Computed values

At the the learned potential PET-MAD, at its own relaxed structure and not DFT's level, MgGeP2 (Pmc21, No. 26) shows an equilibrium volume predicted by a machine-learned interatomic potential of 22.27 Å^3/atom, a ML-potential energy of formation for structures optimised with the same potential of -0.368 eV per atom and a machine-learned force field energy above the hull of competing phases at MLFF-optimised geometries of 34 meV atom⁻¹.

At the r²SCAN+U level, the sodium barium copper oxide NaBa2Cu2O5 (Immm, No. 71) shows a maximum local magnetic moment of 0.39 Bohr magnetons, a net magnetization of 0.00 T, an unsigned degree of spin polarisation at E_F of 0.00 % and an energy by which FM order is favored over the best competing order of -18 meV per magnetic atom.

At the r²SCAN+U level, Co2Fe6VO20P3 (Pm, No. 6) shows a maximum local magnetic moment of 3.90 Bohr magnetons, a net magnetization of 0.06 T and an energy by which FM order is favored over the best competing order of -76 meV per magnetic atom.

According to r²SCAN+U, the vanadium fluoride VF3 (R-3c, No. 167) has a magnetic moment per atom of 0.50 Bohr magnetons per atom.

At the r²SCAN+D4 level, TeS2 (C2) shows a mean atomic volume of 27.6 Å^3/atom.

According to r2SCAN meta-GGA, the (110) face of manganese beryllium carbide Mn3Be3C (Fd-3m, No. 227) has a γ_surf of 2.39 J/m².

According to r²SCAN+U, the strontium nickel oxide Sr3NiO4 (C2/m, No. 12) has a calculated E_g (direct) of 2.15 eV.

At the r2SCAN meta-GGA level, the (001) surface of Ca2AlOsO6 (P21/c) (remark: may be polar) shows a γ_surf of 1.57 J/m².